Relaxed structures from a DFT study of interstitial H near the interface of SiO2 on GaN(1-100)

They can include metastable forms and reference structures, such as a clean host or a free molecule. Learned potentials proposed many of the starting structures, and made any amorphous part.

A periodic cell (Ga80H5N80O70Si35, charge -1), relaxed in r2SCAN:
270
Lattice="12.7344 0 0 0 10.3688 0 -0.7418 0.9081 25.2844" pbc="T T T"
N 10.884 4.733 0.371
Ga 10.899 2.76 0.561
N 1.394 4.777 0.642
N 4.577 4.875 0.646
Ga 10.926 7.965 0.615
Ga 1.384 8.072 0.604
N 10.845 9.92 0.621
N 1.463 10.062 0.573
Ga 1.399 2.824 0.657
N 7.704 4.644 0.672
Ga 7.726 8.046 0.653
Ga 4.591 2.915 0.787
Ga 4.545 8.097 0.794
N 4.621 10.049 0.798
Ga 7.726 2.73 0.912
N 7.693 10.014 0.866
Ga 12.473 5.45 1.438
Ga 12.514 0.267 1.47
N 12.505 2.217 1.538
Ga 9.331 5.392 1.513
Ga 2.958 5.509 1.587
N 9.328 7.34 1.575
N 12.534 7.401 1.558
Ga 9.338 0.242 1.694
Ga 2.984 0.312 1.669
N 9.398 2.186 1.689
N 2.976 2.262 1.653
Ga 6.172 5.458 1.652
N 6.159 7.4 1.656
N 2.915 7.451 1.652
Ga 6.148 0.296 1.81
N 6.111 2.234 1.806
N 12.489 4.808 3.31
N 12.515 9.995 3.338
Ga 12.498 2.847 3.385
N 2.959 4.831 3.413
N 9.329 4.797 3.378
Ga 9.327 7.995 3.418
Ga 12.513 8.029 3.393
Ga 9.356 2.846 3.49
Ga 2.957 2.877 3.479
N 6.145 4.822 3.475
Ga 2.933 8.05 3.481
Ga 6.151 8.025 3.497
N 2.959 10.006 3.468
N 9.331 9.952 3.486
Ga 6.141 2.875 3.586
N 6.139 9.973 3.576
Ga 10.944 0.246 4.342
Ga 1.342 0.27 4.339
N 1.344 2.225 4.34
Ga 1.336 5.449 4.311
Ga 10.925 5.439 4.308
N 10.927 7.387 4.324
Ga 7.756 0.249 4.431
Ga 4.533 0.27 4.433
N 4.528 2.223 4.425
N 7.764 2.207 4.419
N 10.946 2.201 4.368
Ga 7.757 5.443 4.373
Ga 4.537 5.463 4.382
N 1.341 7.399 4.362
N 4.536 7.407 4.383
N 7.752 7.387 4.385
N 10.902 4.797 6.149
Ga 10.914 2.844 6.201
Ga 1.348 2.85 6.187
N 1.345 4.804 6.151
N 4.547 4.807 6.206
N 7.739 4.798 6.202
Ga 1.352 8.029 6.204
Ga 4.543 8.031 6.232
Ga 7.735 8.025 6.232
Ga 10.908 8.025 6.168
N 1.355 9.987 6.168
N 4.538 9.982 6.238
N 7.736 9.976 6.245
N 10.918 9.979 6.171
Ga 7.745 2.846 6.252
Ga 4.539 2.856 6.251
N 2.935 2.203 7.106
N 6.143 2.206 7.143
N 12.497 2.203 7.097
Ga 2.936 5.444 7.105
Ga 6.145 5.439 7.14
Ga 9.332 5.433 7.128
Ga 12.486 5.437 7.094
N 2.947 7.393 7.121
N 6.137 7.389 7.138
N 9.337 7.385 7.12
N 12.483 7.383 7.076
Ga 2.938 10.617 7.131
Ga 9.339 10.616 7.132
Ga 12.503 10.622 7.096
N 9.335 2.202 7.151
Ga 6.132 10.617 7.152
Ga -0.253 2.839 8.932
Ga 2.946 2.841 8.939
N 2.943 4.792 8.924
N 12.467 4.784 8.919
Ga -0.251 8.027 8.914
N -0.239 9.977 8.906
N 2.951 9.969 8.946
Ga 6.137 2.841 8.986
Ga 9.312 2.838 9
N 6.144 4.793 8.97
N 9.316 4.787 8.961
Ga 2.951 8.015 8.989
Ga 6.12 8.018 9
Ga 9.332 8.02 8.966
N 6.126 9.972 8.968
N 9.322 9.976 8.955
N 1.343 2.182 9.795
Ga 1.333 5.448 9.831
N 1.306 7.378 9.781
N 4.539 2.181 9.857
N 7.715 2.211 9.939
N 10.909 2.2 9.893
Ga 7.738 5.408 9.924
Ga 10.902 5.413 9.905
Ga 4.528 5.454 9.868
N 4.544 7.394 9.94
N 7.74 7.362 9.86
N 10.926 7.364 9.872
Ga 1.352 10.591 9.858
Ga 4.527 10.577 9.916
Ga 7.715 10.621 9.871
Ga 10.931 10.61 9.856
Ga 1.347 2.858 11.587
N 1.324 4.805 11.632
N 1.36 9.937 11.646
Ga 10.923 2.845 11.734
Ga 4.508 2.861 11.661
N 4.526 4.824 11.674
Ga 1.542 7.937 11.675
Ga 7.752 8.019 11.665
Ga 10.995 7.99 11.7
N 4.522 9.944 11.741
N 10.947 9.941 11.653
N 7.711 9.972 11.673
Ga 7.68 2.836 11.81
N 7.757 4.779 11.782
N 10.874 4.79 11.754
Ga 4.417 7.988 11.917
N 2.906 2.203 12.496
Ga 9.339 10.581 12.538
N -0.196 2.121 12.57
N 9.319 2.145 12.604
Ga 2.929 5.554 12.629
N 9.366 7.421 12.606
Ga -0.194 10.505 12.618
N 6.057 2.142 12.73
Ga -0.219 5.366 12.674
Ga 6.119 5.395 12.65
N 6.25 7.338 12.69
Ga 6.114 10.527 12.68
Ga 2.906 10.578 12.68
Ga 9.328 5.439 12.788
N -0.209 7.309 12.79
H 9.366 2.409 13.59
N 3.562 7.206 13.702
H 2.692 7.729 13.686
Si 2.819 2.897 14.114
O 2.739 4.476 14.076
Si -0.015 2.749 14.193
O -0.275 4.327 14.186
O 5.939 4.425 14.186
Si 9.392 8.199 14.205
O 6.197 9.55 14.23
O -0.136 9.589 14.208
O 9.375 9.796 14.152
H 2.86 10.156 14.152
Si 5.697 2.853 14.325
Si 6.545 7.987 14.325
Si 12.29 8.031 14.408
O 9.327 4.964 14.567
O 1.452 2.301 14.756
O 4.196 2.413 14.8
O 8.037 7.67 14.89
O 10.757 7.698 14.89
O 11.619 1.912 15.038
Si 4.098 7.258 15.345
O 5.691 7.077 15.35
O 6.569 2.155 15.466
O 0.356 7.336 15.653
O 3.877 8.755 15.974
Si 9.267 4.674 16.147
O 3.369 6.155 16.254
Si 11.328 2.287 16.574
O 10.315 3.514 16.576
O 7.823 4.102 16.604
Si 7.197 2.651 16.858
O 8.222 1.448 17.114
O 9.554 5.864 17.205
O -0.024 2.736 17.279
Si 0.221 7.482 17.28
O 10.752 1.015 17.398
Si 3.976 9.119 17.54
O 0.505 9.054 17.556
Si 2.95 6.336 17.801
O 2.86 10.264 17.815
O 1.346 6.499 17.924
O 11.572 7.147 18.04
O 6.239 2.778 18.149
Si 9.337 1.095 18.184
O 5.37 9.612 18.202
O 3.667 7.706 18.305
Si 10.161 6.527 18.537
Si 1.441 9.925 18.527
O 3.524 5.075 18.613
Si 0.401 2.451 18.807
O 8.963 10.101 18.895
O 0.707 0.887 19.022
O 1.688 3.32 19.124
O 9.059 7.584 19.063
O 9.417 2.296 19.274
Si 5.76 2.448 19.648
O 4.162 2.664 19.614
Si 3.096 3.862 19.59
O 11.965 2.931 19.798
O 1.798 8.995 19.779
Si 5.688 9.758 19.802
O 10.42 5.608 19.879
Si 8.606 8.889 19.874
O 6.08 0.932 20.086
O 7.004 8.877 20.187
Si 10.568 2.421 20.41
O 4.35 9.376 20.665
O 6.455 3.387 20.776
O 3.14 7.071 20.948
Si 2.897 8.659 20.897
O 10.831 0.93 20.951
O 3.011 4.453 21.087
O 8.117 5.397 21.104
O 5.361 5.722 21.238
O 9.481 9.051 21.24
Si 9.722 5.119 21.269
O 10.035 3.533 21.45
Si 6.669 4.794 21.534
Si 3.771 5.766 21.615
O 12.088 9.011 21.76
Si 10.736 9.924 21.796
O 2.09 9.091 22.219
O 10.308 5.805 22.654
Si 0.594 9.29 22.8
O 0.339 10.886 23.088
O 6.727 4.709 23.155
O 3.422 5.78 23.2
O 10.556 10.446 23.309
O 2.637 0.938 23.814
O 8.219 11.071 23.788
O 8.254 6.664 23.923
O 5.43 11.115 23.851
Si 9.861 6.503 24.06
O 5.611 6.839 24.091
Si 1.1 1.318 24.237
Si 6.893 5.893 24.233
O 0.514 8.437 24.164
Si 9.75 1.064 24.263
O 10.095 2.629 24.329
O 0.778 2.879 24.335
O 10.434 7.959 24.327
Si 4.03 6.656 24.393
H 7.001 8.771 24.427
Si 6.866 1.201 24.511
Si 4.037 1.344 24.476
O 4.087 2.94 24.523
O 3.477 8.141 24.512
O 6.964 2.773 24.631
H 0.691 6.032 24.963

A periodic cell (Ga80H5N80O70Si35, charge +1), relaxed in r2SCAN:
270
Lattice="12.7344 0 0 0 10.3688 0 -0.7418 0.9081 25.2844" pbc="T T T"
N 10.902 4.702 0.429
Ga 10.902 2.726 0.599
N 4.575 4.826 0.622
Ga 1.391 8.037 0.595
N 10.849 9.886 0.643
N 1.456 10.028 0.601
Ga 1.399 2.789 0.696
N 7.724 4.599 0.706
N 1.392 4.74 0.675
Ga 10.931 7.936 0.665
Ga 7.738 8.003 0.7
Ga 4.591 2.87 0.806
Ga 4.549 8.045 0.799
N 4.618 10 0.834
Ga 7.73 2.686 0.95
N 7.695 9.97 0.911
Ga 12.514 0.23 1.497
Ga 12.482 5.418 1.481
N 12.505 2.179 1.581
Ga 9.342 5.354 1.556
Ga 2.968 5.47 1.589
N 9.343 7.302 1.637
N 12.552 7.37 1.594
Ga 9.344 0.201 1.725
Ga 2.979 0.269 1.694
N 9.403 2.145 1.733
N 2.978 2.22 1.688
Ga 6.172 5.411 1.651
N 2.917 7.41 1.669
N 6.157 7.354 1.689
Ga 6.144 0.253 1.842
N 6.109 2.193 1.84
Ga 12.498 2.81 3.419
N 2.96 4.797 3.435
N 9.341 4.761 3.431
N 12.493 4.773 3.36
Ga 12.523 7.996 3.428
N 12.514 9.959 3.38
Ga 2.956 2.84 3.504
Ga 9.363 2.809 3.526
N 6.147 4.787 3.498
Ga 2.929 8.009 3.498
Ga 6.149 7.984 3.525
Ga 9.342 7.959 3.472
N 9.341 9.916 3.531
N 2.95 9.966 3.504
Ga 6.141 2.837 3.611
N 6.138 9.932 3.618
Ga 1.34 5.414 4.34
Ga 1.337 0.234 4.372
Ga 10.95 0.209 4.384
N 1.344 2.19 4.386
N 10.951 2.166 4.423
Ga 4.538 5.427 4.392
Ga 7.761 5.407 4.397
Ga 10.935 5.407 4.355
N 1.344 7.364 4.422
N 4.526 7.372 4.427
N 7.753 7.351 4.431
N 10.948 7.356 4.402
Ga 4.525 0.23 4.455
Ga 7.759 0.213 4.456
N 4.526 2.184 4.46
N 7.767 2.172 4.458
Ga 1.341 2.816 6.22
Ga 10.922 2.814 6.244
N 1.339 4.773 6.202
N 4.545 4.775 6.234
N 7.752 4.77 6.249
N 10.917 4.77 6.216
Ga 10.935 7.994 6.241
N 10.928 9.947 6.233
N 1.34 9.954 6.221
Ga 4.535 2.822 6.269
Ga 7.753 2.816 6.276
Ga 1.346 7.999 6.254
Ga 4.523 7.999 6.264
Ga 7.741 7.994 6.262
N 4.521 9.948 6.277
N 7.741 9.945 6.285
N 2.931 2.17 7.146
Ga 2.938 5.412 7.119
Ga 6.145 5.409 7.143
N 6.144 2.176 7.167
N 9.341 2.18 7.203
N 12.498 2.175 7.172
Ga 9.344 5.407 7.173
Ga 12.493 5.408 7.155
N 2.927 7.363 7.21
N 6.126 7.358 7.17
N 9.346 7.358 7.177
N 12.511 7.359 7.225
Ga 2.922 10.586 7.159
Ga 6.126 10.589 7.155
Ga 9.342 10.591 7.163
Ga 12.502 10.588 7.162
Ga -0.249 2.813 8.993
Ga 2.938 2.803 8.959
Ga 6.14 2.819 8.986
Ga 9.323 2.826 9.034
N -0.252 4.773 9.02
N 2.944 4.763 8.95
N 6.144 4.772 8.992
N 9.345 4.778 9.041
Ga 6.108 7.997 8.998
Ga 9.339 8.005 8.999
N -0.251 9.944 9.004
N 2.92 9.939 8.996
N 6.11 9.945 8.983
N 9.323 9.96 9.005
Ga -0.222 7.998 9.071
Ga 2.92 7.998 9.061
Ga 1.369 5.436 9.847
N 1.347 2.13 9.856
N 4.542 2.159 9.866
Ga 4.532 5.413 9.869
Ga 7.73 5.396 9.919
N 7.728 7.344 9.873
Ga 1.341 10.534 9.936
Ga 4.516 10.568 9.902
Ga 7.698 10.612 9.864
Ga 10.908 10.604 9.922
N 7.714 2.199 9.959
N 10.909 2.201 9.979
Ga 10.924 5.413 10.007
N 4.515 7.36 9.978
N 10.916 7.36 9.995
N 1.352 7.364 10.107
Ga 1.375 2.785 11.629
N 1.481 4.738 11.631
Ga 7.697 8.041 11.644
Ga 4.53 2.807 11.663
N 4.525 4.767 11.675
N 4.486 9.928 11.725
N 7.664 9.975 11.666
Ga 7.669 2.799 11.814
Ga 10.907 2.858 11.81
N 7.695 4.749 11.803
Ga 4.519 8 11.828
Ga 10.887 8.018 11.803
N 1.316 9.878 11.772
N 10.893 9.958 11.753
N 10.829 4.811 11.901
Ga 1.33 7.945 12.05
H 0.633 5.037 12.094
N 2.939 2.168 12.523
N -0.185 2.159 12.63
N 6.188 7.31 12.616
Ga 9.259 10.59 12.585
N 6.064 2.112 12.736
N 9.298 2.151 12.663
Ga 2.99 5.382 12.691
Ga 6.066 5.357 12.664
Ga 9.178 5.477 12.733
N 9.239 7.438 12.687
Ga 6.081 10.521 12.673
Ga -0.246 10.555 12.689
Ga 2.915 10.557 12.719
N 3.032 7.342 13.093
N 12.329 7.333 13.053
Ga 11.716 5.517 13.512
H 9.303 2.385 13.658
Si 2.905 2.801 14.167
O 2.915 4.389 14.171
O 5.97 4.381 14.198
O 6.029 9.509 14.195
O 9.001 9.818 14.189
H 2.816 10.224 14.191
Si 0.08 2.727 14.26
Si 5.743 2.804 14.347
O 0.029 4.33 14.315
Si 6.292 7.936 14.265
Si 9.108 8.231 14.289
O -0.273 9.728 14.323
O 9.995 5.211 14.547
Si 12.052 8.217 14.599
O 1.527 2.218 14.784
O 4.273 2.28 14.829
O 5.121 7.042 14.938
Si 3.553 7.492 14.87
O 7.752 7.565 14.91
O 10.5 7.91 15.022
O 11.652 1.991 15.099
O 6.66 2.15 15.471
O 3.643 8.93 15.653
O 2.705 6.487 15.794
O 0.046 7.44 15.803
O 8.2 4.078 16.078
Si 9.638 4.779 16.149
Si 11.531 2.337 16.675
Si 7.464 2.78 16.71
O 10.693 3.709 16.719
O 8.445 1.563 17.03
O 0.253 2.634 17.285
O 9.6 5.926 17.268
Si 3.882 9.172 17.26
Si 2.708 6.441 17.43
Si 0.054 7.653 17.428
O 10.902 1.099 17.488
O 0.406 9.217 17.604
O 2.801 10.316 17.658
O 1.183 6.615 17.944
O 3.6 7.705 17.908
O 5.292 9.615 17.942
O 6.661 3.207 18.037
O 3.346 5.097 18.026
Si 9.44 1.119 18.192
O 11.43 7.399 18.23
Si 1.474 9.986 18.53
Si 10.099 6.6 18.666
O 9.044 10.056 18.738
Si 0.549 2.472 18.874
O 0.863 0.93 19.202
O 4.368 2.974 19.195
O 1.786 3.375 19.235
O 8.892 7.543 19.156
O 9.445 2.268 19.334
Si 3.206 4.074 19.277
Si 5.937 2.693 19.4
Si 5.652 9.949 19.518
O 6.152 1.114 19.597
O 12 2.97 19.698
O 1.902 8.942 19.66
Si 8.552 8.968 19.822
O 10.475 5.655 19.942
O 6.941 9.082 20.025
Si 10.66 2.425 20.41
O 4.323 9.748 20.456
O 6.509 3.44 20.721
O 3.253 4.796 20.706
Si 2.994 8.858 20.836
O 10.963 0.94 20.93
O 3.528 7.364 20.961
O 8.248 5.358 21.187
O 5.596 5.853 21.225
O 9.444 9.164 21.173
Si 9.842 5.109 21.346
O 10.187 3.53 21.478
Si 4 5.953 21.51
Si 6.781 4.799 21.554
O 12.083 9.004 21.759
Si 10.748 9.945 21.773
O 2.094 9.214 22.12
O 10.416 5.785 22.733
Si 0.61 9.313 22.774
O 3.538 5.793 23.068
O 0.316 10.893 23.108
O 6.755 4.661 23.174
O 10.533 10.45 23.285
O 8.209 11.033 23.828
O 2.626 0.891 23.857
O 5.425 11.059 23.893
O 8.297 6.6 23.951
Si 9.903 6.474 24.119
O 5.654 6.803 24.135
O 0.583 8.442 24.133
Si 9.742 1.036 24.281
Si 1.092 1.295 24.266
Si 6.927 5.842 24.259
O 10.079 2.604 24.366
O 0.784 2.858 24.372
Si 4.058 6.611 24.355
O 10.457 7.939 24.381
Si 4.03 1.295 24.508
O 4.081 2.89 24.548
O 3.493 8.091 24.51
H 7.054 8.715 24.477
Si 6.858 1.157 24.551
O 6.946 2.729 24.673
H 0.677 5.981 24.991

A periodic cell (Ga80H5N80O70Si35, net moment 1 μB), relaxed in r2SCAN:
270
Lattice="12.7344 0 0 0 10.3688 0 -0.7418 0.9081 25.2844" pbc="T T T"
N 10.885 4.708 0.396
Ga 10.899 2.735 0.576
N 4.569 4.849 0.626
Ga 10.925 7.94 0.625
Ga 1.385 8.047 0.6
N 10.846 9.895 0.628
N 1.46 10.036 0.585
Ga 1.398 2.799 0.667
N 7.704 4.615 0.681
N 1.39 4.752 0.652
Ga 7.731 8.023 0.657
Ga 4.589 2.89 0.789
Ga 4.546 8.071 0.793
N 4.619 10.023 0.811
Ga 7.727 2.704 0.926
N 7.694 9.991 0.88
Ga 12.473 5.427 1.449
Ga 12.514 0.242 1.477
Ga 9.328 5.367 1.524
N 12.505 2.191 1.555
Ga 6.168 5.433 1.641
Ga 2.96 5.485 1.582
N 9.329 7.315 1.593
N 12.536 7.378 1.566
Ga 9.34 0.216 1.704
Ga 2.982 0.287 1.677
N 2.976 2.237 1.666
N 9.399 2.16 1.707
N 2.915 7.426 1.656
N 6.161 7.376 1.659
Ga 6.147 0.273 1.819
N 6.109 2.21 1.817
N 12.493 4.785 3.327
Ga 12.501 2.823 3.395
N 2.963 4.81 3.418
N 9.333 4.775 3.395
Ga 9.331 7.973 3.429
Ga 12.517 8.008 3.397
N 12.518 9.972 3.356
Ga 9.362 2.824 3.502
Ga 2.959 2.855 3.486
N 6.149 4.802 3.477
Ga 2.936 8.027 3.48
Ga 6.161 8.004 3.493
N 9.339 9.931 3.505
N 2.96 9.984 3.483
Ga 6.144 2.854 3.591
N 6.144 9.952 3.592
Ga 1.341 5.427 4.315
Ga 10.93 5.418 4.318
N 10.932 7.366 4.341
Ga 1.343 0.248 4.352
Ga 7.763 0.23 4.441
Ga 10.951 0.225 4.359
Ga 4.535 0.251 4.439
N 1.348 2.204 4.359
N 4.531 2.203 4.439
N 7.768 2.188 4.436
N 10.951 2.18 4.39
Ga 4.543 5.442 4.378
Ga 7.76 5.424 4.377
N 1.345 7.377 4.374
N 4.545 7.387 4.381
N 7.755 7.369 4.405
Ga 1.352 2.831 6.198
Ga 10.925 2.825 6.216
N 1.351 4.787 6.168
N 4.559 4.789 6.213
N 7.75 4.786 6.219
N 10.911 4.778 6.168
Ga 1.357 8.008 6.205
Ga 4.562 8.018 6.213
Ga 7.747 8.01 6.246
Ga 10.913 8.009 6.172
N 1.357 9.965 6.194
N 10.933 9.963 6.202
Ga 4.546 2.838 6.256
Ga 7.756 2.832 6.26
N 4.541 9.968 6.256
N 7.748 9.962 6.265
N 2.94 2.185 7.123
N 12.507 2.181 7.129
Ga 2.949 5.422 7.101
Ga 6.154 5.427 7.141
Ga 9.343 5.42 7.14
Ga 12.492 5.414 7.105
N 2.973 7.375 7.104
N 9.35 7.374 7.149
N 12.485 7.366 7.096
Ga 2.936 10.605 7.141
Ga 9.352 10.604 7.149
Ga 12.517 10.602 7.133
N 6.152 2.196 7.157
N 9.345 2.191 7.174
N 6.14 7.379 7.161
Ga 6.141 10.607 7.154
Ga 2.955 2.808 8.95
N -0.263 4.752 8.943
N 2.964 4.759 8.93
Ga 3.006 8.027 8.931
Ga 12.46 8.023 8.912
Ga -0.245 2.804 8.96
Ga 6.153 2.844 8.986
Ga 9.329 2.836 9.013
N 6.156 4.798 8.986
N 9.337 4.788 8.986
Ga 6.133 8.017 9.008
Ga 9.35 8.016 8.987
N -0.222 9.963 8.973
N 2.949 9.966 8.978
N 6.134 9.967 8.979
N 9.341 9.971 8.986
N 1.357 7.293 9.604
Ga 1.35 5.372 9.813
N 1.356 2.156 9.85
N 4.556 2.184 9.866
N 7.728 2.217 9.949
N 10.916 2.195 9.936
Ga 4.538 5.445 9.867
Ga 7.755 5.41 9.932
Ga 10.919 5.411 9.936
N 7.751 7.364 9.874
N 10.948 7.37 9.944
Ga 4.541 10.592 9.909
Ga 7.725 10.628 9.872
Ga 10.935 10.607 9.908
N 4.525 7.398 9.98
Ga 1.368 10.544 9.954
H 1.428 7.555 10.613
Ga 1.361 2.882 11.621
Ga 4.539 2.875 11.659
N 4.539 4.835 11.68
N 1.342 4.865 11.668
Ga 7.768 8.04 11.666
N 4.523 9.976 11.734
N 7.713 9.988 11.674
N 10.949 9.96 11.729
Ga 7.699 2.851 11.811
Ga 10.928 2.866 11.768
N 7.775 4.794 11.796
N 10.894 4.813 11.794
Ga 10.983 8.012 11.782
N 1.38 9.968 11.815
Ga 4.541 8.043 11.882
N 2.938 2.267 12.521
Ga 1.504 8.103 12.493
N -0.18 2.169 12.609
N 9.326 2.164 12.633
Ga 2.954 5.481 12.648
N 6.236 7.354 12.645
Ga 9.318 10.601 12.579
N 6.073 2.162 12.722
Ga -0.22 5.386 12.742
Ga 6.134 5.403 12.652
N 9.336 7.443 12.671
Ga -0.224 10.57 12.715
Ga 6.128 10.563 12.672
Ga 2.973 10.671 12.736
Ga 9.335 5.457 12.817
N -0.293 7.314 13.011
N 3.207 7.383 13.332
H 9.356 2.433 13.62
O 2.818 4.5 14.14
Si 0.02 2.777 14.241
Si 2.869 2.915 14.16
O -0.215 4.356 14.248
O 5.98 4.438 14.184
O 6.097 9.562 14.202
O 9.19 9.815 14.187
H 2.937 10.29 14.21
Si 5.742 2.867 14.327
Si 6.396 7.993 14.295
Si 9.232 8.22 14.274
O -0.177 9.594 14.287
O 9.424 5.027 14.593
Si 12.119 8.074 14.593
O 1.494 2.322 14.779
O 4.249 2.417 14.824
O 7.858 7.642 14.912
O 11.648 1.915 15.047
O 10.579 7.805 15.041
O 5.326 7.094 15.099
Si 3.743 7.449 15.051
O 6.654 2.166 15.427
O 0.169 7.374 15.813
O 3.728 8.912 15.792
O 2.954 6.409 15.995
Si 9.337 4.702 16.168
Si 11.354 2.281 16.592
O 10.358 3.519 16.584
O 7.881 4.13 16.558
Si 7.253 2.683 16.831
O 8.238 1.457 17.121
O 9.628 5.871 17.244
O 0.015 2.719 17.266
O 10.768 1.015 17.405
Si 0.114 7.589 17.433
Si 3.913 9.19 17.388
Si 2.821 6.431 17.617
O 0.417 9.171 17.606
O 2.809 10.326 17.733
O 1.261 6.6 18.013
O 6.269 2.881 18.081
O 3.636 7.748 18.097
O 5.311 9.657 18.077
Si 9.347 1.063 18.186
O 11.485 7.296 18.226
O 3.457 5.123 18.31
Si 1.433 10.01 18.529
Si 10.116 6.535 18.628
Si 0.408 2.521 18.82
O 9.011 10.018 18.812
O 0.782 0.983 19.096
O 1.627 3.479 19.125
O 8.932 7.504 19.139
O 9.391 2.233 19.308
O 4.127 2.756 19.41
Si 3.096 3.987 19.415
Si 5.719 2.53 19.549
O 1.809 9.032 19.733
Si 5.639 9.833 19.68
O 11.918 2.96 19.757
O 6.036 1.006 19.946
O 10.42 5.585 19.929
Si 8.558 8.889 19.857
O 6.95 8.964 20.105
Si 10.567 2.392 20.416
O 4.319 9.494 20.58
O 6.366 3.439 20.729
O 10.883 0.907 20.939
O 3.124 4.582 20.909
O 3.223 7.165 20.884
Si 2.902 8.732 20.862
O 8.14 5.349 21.149
O 5.442 5.838 21.223
O 9.439 9.079 21.218
Si 9.738 5.074 21.316
O 10.042 3.485 21.477
Si 6.664 4.807 21.531
Si 3.844 5.858 21.546
O 12.067 8.981 21.766
Si 10.723 9.908 21.785
O 2.075 9.104 22.189
O 10.335 5.756 22.694
Si 0.582 9.273 22.794
O 3.457 5.805 23.126
O 0.323 10.865 23.101
O 6.674 4.685 23.154
O 10.539 10.43 23.298
O 2.631 0.904 23.828
O 8.214 11.052 23.801
O 8.258 6.608 23.926
O 5.428 11.088 23.867
Si 9.865 6.468 24.082
O 5.621 6.833 24.12
Si 1.095 1.292 24.245
Si 6.886 5.86 24.237
O 0.522 8.415 24.158
Si 9.746 1.042 24.267
O 10.094 2.607 24.346
O 0.778 2.854 24.348
O 10.425 7.931 24.342
Si 4.031 6.64 24.369
H 7.037 8.746 24.432
Si 6.863 1.181 24.523
Si 4.031 1.316 24.485
O 4.079 2.912 24.529
O 3.47 8.121 24.509
O 6.963 2.753 24.644
H 0.682 6.002 24.971
